Formula & System & Method & Remark & Result \\
\hline
gaseous CoI(CO) & name: carbonyliodocobalt & binary-encounter-Bethe (BEB) theory on G0W0 levels//ωB97X-D3(BJ) & not checked against measurements & maximum total EI cross section 12.1 Å²; incident electron energy at maximum ionization cross section 76 eV \\
gaseous SnClBr & name: bromochlorotin & binary-encounter-Bethe (BEB) theory on G0W0 levels//ωB97X-D3(BJ) & this method missed its lab check & maximum total EI cross section 12.3 Å² \\
gaseous Nb(NEt2)3 & name: tris(diethylamido)niobium & binary-encounter-Bethe (BEB) theory on G0W0 levels//ωB97X-D3(BJ) & not checked against measurements & maximum total EI cross section 52.0 Å²; incident electron energy at maximum ionization cross section 70 eV \\
gaseous ZnEt2(OMe2) & name: (dimethyl ether)diethylzinc & binary-encounter-Bethe (BEB) theory on Hartree-Fock orbitals with an ωB97M-V threshold & this method missed its lab check & maximum total EI cross section 21.5 Å² \\